First-principles data

According to the study of adsorption in BEEF-vdW (on RPBE's structures), the (211) facet of Ti3Ge2 [P4/mbm] has a BEEF-vdW ensemble uncertainty in the H adsorption energy of 0.07 eV. According to HSEsol, Ga16MoTe7Se32 [I4/m] has a theoretical band gap in the presence of spin-orbit coupling of 2.56 eV, a crystal density of 5.36 g/cm³ and a ΔE vs. competing phases of 52 meV/atom. At the optB86b-vdW level, SbSiTe3 [R-3] shows a formation energy per atom of -0.10 eV/atom. At the r²SCAN level, CoSbSe [P2/m] shows a compression modulus of 101 GPa. According to optB86b-vdW, half-Heusler TiPtSn has a crystal density of 10.14 g/cm³ and a ΔE vs. competing phases of -161 meV/atom. According to r²SCAN+rVV10, Sr2Ca2Bi2O [I4/mmm] has a crystal density of 5.78 g/cm³, a ΔE vs. competing phases of -55 meV/atom and a cohesive energy of 4.13 eV/atom. According to r²SCAN, Li2CdGeS4 [Pmn21] has a crystal density of 3.19 g/cm³, a ΔE vs. competing phases of -10 meV/atom and a cohesive energy of 3.48 eV/atom. At the r²SCAN level, HeLu2Hf2O7 [Fd-3m] shows a rigidity modulus of 102 GPa and an elastic modulus (E) of 259 GPa. At the r²SCAN level, NaZr2S4 [R-3m] shows a formation energy per atom of -1.78 eV/atom. At the r²SCAN+U level, Mg3Fe4V6O24 [P-1] shows a volume per atom of 12.5 Å^3/atom. At the r²SCAN level, SrHgGe [P63mc] shows a formation energy per atom of -0.59 eV/atom. According to r²SCAN, Sr2CaAlO4F [Ima2] has a total magnetic moment per atom of 0.00 Bohr magnetons per atom. According to PBEsol, ZnSiBiSb [R3m] has a formation energy per atom of 0.24 eV/atom. According to revTPSS, trinickel nitride (Ni3N) [P6322] has a total magnetic moment per atom of 0.00 Bohr magnetons per atom. According to r²SCAN+U, Li4Cu3Mn3Sn2O16 [Cm] has a rigidity modulus of 66 GPa and an elastic modulus (E) of 173 GPa. At the r²SCAN level, HfWSi [Pnma] shows a crystal density of 13.17 g/cm³, a ΔE vs. competing phases of -35 meV/atom, a cohesive energy of 7.02 eV/atom and a density of states at the Fermi energy of 0.36 per eV per atom. At the RPBE level, the (107) facet of Pr3Ni4Ga4 [Immm] shows a DFT-RPBE adsorption energy E_ad of molecularly adsorbed N2 of -0.41 eV. According to r²SCAN, Zr3GaN [Cmcm] has a crystal density of 6.92 g/cm³, a ΔE vs. competing phases of -61 meV/atom, a cohesive energy of 6.12 eV/atom and a density of states at the Fermi energy of 0.52 per eV per atom. At the the study of doping limits (r²SCAN, against HSE06's band edges) level, monosodium cyanamide (NaCN2H) [Pbcm] shows a p-type dopability limit above the valence band edge of 1.66 eV. According to HSE06, MgBeO2 [Pna21] has a theoretical VBM–CBM gap of 6.55 eV. At the r²SCAN level, the (312) facet of Fe5Ni7 [C2/m] shows a carbon adsorption energy calculated with the r²SCAN functional of 2.62 eV. At the DD-r²SCANH with spin-orbit coupling level, CsHf2(AsO4)3 [R-3c] shows a DD-r²SCANH direct–fundamental gap difference E_g,dir − E_g of 0.00 eV. According to r²SCAN, TlCrTe2 [P-3m1] has a volume per atom of 29.1 Å^3/atom. At the r²SCAN+rVV10 level, the (010) surface of YAu [Cmcm] shows a surface energy of 1.23 J m⁻².